BaRhCoAs2 (I-4m2) / WC / volume: 20 Å^3/atom
CaFe2Si2 (I4/mmm), +1% uniaxial strain along [100] / PBEsol+SOC / net magnetic moment μ: 0.6 μB per atom